First-principles data

With strained cells' stresses (r2SCAN), we obtain for Li3Zr4Ni4In3Pb (R3m) (temperature: 300, bands: hse06, carriers: electrons, doping: 19) an AMSET input longitudinal modulus of 209 GPa.